First-principles data

ZrO2, polar orthorhombic phase (Pca21), (101) film, -3% biaxial strain, lowest-barrier unconstrained switching path found, 32 f.u.
functional: PBEsol
remark: not checked against measurements
ferroelectric switching barrier: 26.6 meV per formula unit

Sc-substituted polar orthorhombic Hf0.25Zr0.75O2 with Sc on 6.25% of cation sites and 1.56% of the O sites vacant to compensate it, zero external stress, single Zr23Hf7Sc2O63 SQS cell, concerted ferroelectric switching via tetragonal geometry
functional: HSE06 on r2SCAN+rVV10 geometries
remark: not checked against measurements
ferroelectric switching barrier: 34.9 meV per formula unit

polar orthorhombic (Pca21) Hf0.75Zr0.25O2 with La on 12.5% of the cation sites and compensating vacancies on 3.12% of the O sites, stress-free, one quasi-random Hf21Zr7La4O62 cell, uniform polarization reversal with the polar and spacer layers swapping roles
functional: LDA
remark: not checked against measurements
ferroelectric switching barrier: 96.0 meV per formula unit
energy difference between the reversed and initial states at fixed dopant positions: 89.8 meV per formula unit
ferroelectric polarization P_s along c, half of the total reversal 2P_s: 42.2 μC cm⁻²

polar orthorhombic (Pca21) ZrO2 with Si on 3.12% of the cation sites and Ce on 3.12% of the cation sites, stress-free, one quasi-random Zr30SiCeO64 cell, lowest unconstrained path found for polarization reversal in 32 formula units
functional: PBEsol
remark: not checked against measurements; the path passes a structure below both polar states; its saddle is one of uniform reversal
ferroelectric switching barrier: 5.2 meV per formula unit

polar orthorhombic (Pca21) Hf0.5Zr0.5O2 with Y on 6.25% of the cation sites and Ta on 6.25% of the cation sites, (001) film at -2% biaxial strain, one quasi-random Hf14Zr14Y2Ta2O64 cell, uniform polarization reversal with oxygen crossing the cation planes, through Pbcm
functional: HSE06 on r2SCAN+rVV10 geometries
remark: not checked against measurements
ferroelectric switching barrier: 151.9 meV per formula unit

polar orthorhombic (Pca21) Hf0.5Zr0.5O2 with Ba on 6.25% of the cation sites and Nb on 12.5% of the cation sites, stress-free, one quasi-random Hf13Zr13Nb4Ba2O64 cell, uniform polarization reversal with oxygen crossing the cation planes, through Pbcm
functional: PBEsol
remark: not checked against measurements
ferroelectric switching barrier: 81.0 meV per formula unit
energy difference between the reversed and initial states at fixed dopant positions: 2.1 meV per formula unit
ferroelectric polarization P_s along c, half of the total reversal 2P_s: 63.4 μC cm⁻²

La-substituted polar orthorhombic ZrO2 with La on 6.25% of cation sites and 1.56% of the O sites vacant to compensate it, 0% biaxially strained (111) film, disorder represented by a single Zr30La2O63 SQS, concerted polarization flip via Pbcm as the oxygens pass between cations from one side of their plane to the other
functional: r2SCAN+rVV10
remark: not checked against measurements
ferroelectric switching barrier: 124.5 meV per formula unit
energy difference between the reversed and initial states at fixed dopant positions: 5.2 meV per formula unit
ferroelectric polarization P_s along c, half of the total reversal 2P_s: 65.3 μC cm⁻²
P_s (⊥ film plane): 38.0 μC cm⁻²

oxygen-deficient ferroelectric o-phase HfO2 (Pca2_1), uncompensated, O-site vacancy fraction 3.12%, Hf32O62 supercell of a (111) film at 0% biaxial strain, uniform switching path through Pbcm with oxygen crossing the cation planes
functional: r²SCAN
remark: not checked against measurements
ferroelectric switching barrier: 168.3 meV per formula unit
energy difference between the reversed and initial states at fixed dopant positions: 0.0 meV per formula unit
ferroelectric polarization P_s along c, half of the total reversal 2P_s: 68.2 μC cm⁻²

polar orthorhombic (Pca21) ZrO2 with Ho on 6.25% of the cation sites and compensating vacancies on 1.56% of the O sites, stress-free, one quasi-random Zr30Ho2O63 cell, uniform polarization reversal with the polar and spacer layers swapping roles
functional: r2SCAN+rVV10
remark: not checked against measurements
ferroelectric switching barrier: 32.9 meV per formula unit
energy difference between the reversed and initial states at fixed dopant positions: 15.7 meV per formula unit
ferroelectric polarization P_s along c, half of the total reversal 2P_s: 47.6 μC cm⁻²

Er-substituted polar orthorhombic ZrO2 with Er on 6.25% of cation sites and 1.56% of the O sites vacant to compensate it, 0% biaxially strained (111) film, disorder represented by a single Zr30Er2O63 SQS, concerted polarization flip via Pbcm as the oxygens pass between cations from one side of their plane to the other
functional: LDA
remark: not checked against measurements
ferroelectric switching barrier: 137.9 meV per formula unit
energy difference between the reversed and initial states at fixed dopant positions: 2.0 meV per formula unit
ferroelectric polarization P_s along c, half of the total reversal 2P_s: 66.6 μC cm⁻²

polar orthorhombic (Pca21) ZrO2 with Mg on 6.25% of the cation sites and Mo on 6.25% of the cation sites, stress-free, one quasi-random Zr28Mg2Mo2O64 cell, lowest unconstrained path found for polarization reversal in 32 formula units
functional: r2SCAN+rVV10
remark: not checked against measurements; the saddle is unconfirmed
ferroelectric switching barrier: 17.7 meV per formula unit

polar orthorhombic (Pca21) Hf0.5Zr0.5O2 with Y on 6.25% of the cation sites and P on 6.25% of the cation sites, stress-free, one quasi-random Hf14Zr14Y2P2O64 cell, uniform polarization reversal with oxygen crossing the cation planes, through Pbcm
functional: HSE06 on r2SCAN+rVV10 geometries
remark: not checked against measurements
ferroelectric switching barrier: 182.0 meV per formula unit

Zn-Ge co-doped wurtzite GaN with 16.7% Zn and 16.7% Ge on the cation sites, zero pressure, single Ga32Zn8Ge8N48 SQS realization, uniform (no nucleation or domain walls) switching through the layered hexagonal structure
functional: r²SCAN
remark: not checked against measurements
ferroelectric switching barrier: 466.4 meV per formula unit
energy difference between the reversed and initial states at fixed dopant positions: 0.4 meV per formula unit
ferroelectric polarization P_s along c, half of the total reversal 2P_s: 133.8 μC cm⁻²

polar orthorhombic (Pca21) ZrO2 with In on 6.25% of the cation sites and compensating vacancies on 1.56% of the O sites, (001) film at 0% biaxial strain, one quasi-random Zr30In2O63 cell, uniform polarization reversal with oxygen crossing the cation planes, through Pbcm
functional: r²SCAN
remark: not checked against measurements
ferroelectric switching barrier: 157.1 meV per formula unit
energy difference between the reversed and initial states at fixed dopant positions: 10.9 meV per formula unit
ferroelectric polarization P_s along c, half of the total reversal 2P_s: 68.4 μC cm⁻²

Sc-substituted polar orthorhombic Hf0.5Zr0.5O2 with Sc on 12.5% of cation sites and 3.12% of the O sites vacant to compensate it, -2% biaxially strained (001) film, disorder represented by a single Hf14Zr14Sc4O62 SQS, concerted polarization flip via Pbcm as the oxygens pass between cations from one side of their plane to the other
functional: r²SCAN
remark: not checked against measurements; the polar phase is strongly distorted
ferroelectric switching barrier: 172.6 meV per formula unit
energy difference between the reversed and initial states at fixed dopant positions: 17.0 meV per formula unit
ferroelectric polarization P_s along c, half of the total reversal 2P_s: 74.9 μC cm⁻²

polar orthorhombic (Pca21) ZrO2 with Al on 6.25% of the cation sites and Ta on 6.25% of the cation sites, (001)-oriented film at -2% epitaxial strain, biaxial, one Zr28Al2Ta2O64 special quasirandom structure, uniform switching in which polar layers become spacers and vice versa
functional: r2SCAN+rVV10
remark: not checked against measurements
ferroelectric switching barrier: 46.9 meV per formula unit
energy difference between the reversed and initial states at fixed dopant positions: 9.7 meV per formula unit
ferroelectric polarization P_s along c, half of the total reversal 2P_s: 56.2 μC cm⁻²

polar Pca2₁ phase of HfO2 with 12.5 cat.% Ti, 0% biaxially strained (111) film, disorder represented by a single Hf28Ti4O64 SQS, concerted polarization flip via Pbcm as the oxygens pass between cations from one side of their plane to the other
functional: HSE06 on r2SCAN+rVV10 geometries
remark: not checked against measurements
ferroelectric switching barrier: 160.4 meV per formula unit

wurtzite AlN with Zn on 25% of the cation sites and Sn on 25% of the cation sites, stress-free, one quasi-random Al24Zn12Sn12N48 cell, uniform polarization reversal through the layered hexagonal structure
functional: r²SCAN
remark: not checked against measurements
ferroelectric switching barrier: 302.3 meV per formula unit
energy difference between the reversed and initial states at fixed dopant positions: -3.2 meV per formula unit
ferroelectric polarization P_s along c, half of the total reversal 2P_s: 126.4 μC cm⁻²

Zn-substituted polar orthorhombic ZrO2 with Zn on 3.12% of cation sites and 1.56% of the O sites vacant to compensate it, (001)-oriented film at 0% epitaxial strain, biaxial, one Zr31ZnO63 special quasirandom structure, uniform switching in which polar layers become spacers and vice versa
functional: HSE06 on r2SCAN+rVV10 geometries
remark: not checked against measurements
ferroelectric switching barrier: 35.9 meV per formula unit

polar orthorhombic (Pca21) ZrO2 with Ga on 6.25% of the cation sites and compensating vacancies on 1.56% of the O sites, (001) film at -2% biaxial strain, one quasi-random Zr30Ga2O63 cell, uniform polarization reversal through the tetragonal structure
functional: r²SCAN
remark: not checked against measurements
ferroelectric switching barrier: 44.8 meV per formula unit
energy difference between the reversed and initial states at fixed dopant positions: 39.7 meV per formula unit
ferroelectric polarization P_s along c, half of the total reversal 2P_s: 49.9 μC cm⁻²

Al-substituted polar orthorhombic Hf0.25Zr0.75O2 with Al on 6.25% of cation sites and 1.56% of the O sites vacant to compensate it, zero stress, single Zr23Hf7Al2O63 SQS cell, homogeneous polarization switching with polar and spacer layers interchanged
functional: r²SCAN
remark: not checked against measurements
ferroelectric switching barrier: 31.1 meV per formula unit
energy difference between the reversed and initial states at fixed dopant positions: 23.1 meV per formula unit
ferroelectric polarization P_s along c, half of the total reversal 2P_s: 37.9 μC cm⁻²

polar orthorhombic (Pca21) Hf0.5Zr0.5O2 with La on 6.25% of the cation sites and W on 3.12% of the cation sites, zero external stress, single Zr15Hf14La2WO64 SQS cell, concerted ferroelectric switching via tetragonal geometry
functional: r²SCAN
remark: not checked against measurements
ferroelectric switching barrier: 33.2 meV per formula unit
energy difference between the reversed and initial states at fixed dopant positions: -9.7 meV per formula unit
ferroelectric polarization P_s along c, half of the total reversal 2P_s: 48.1 μC cm⁻²

wurtzite AlN with Be on 25% of the cation sites and Ge on 25% of the cation sites, stress-free, one quasi-random Al24Be12Ge12N48 cell, lowest unconstrained path found for polarization reversal in 48 formula units
functional: HSE06 on r2SCAN+rVV10 geometries
remark: not checked against measurements
ferroelectric switching barrier: 88.1 meV per formula unit

wurtzite AlN with B on 4.17% of the cation sites and La on 4.17% of the cation sites, stress-free, one quasi-random Al44B2La2N48 cell, uniform polarization reversal through the layered hexagonal structure
functional: HSE06 on r2SCAN+rVV10 geometries
remark: not checked against measurements
ferroelectric switching barrier: 296.7 meV per formula unit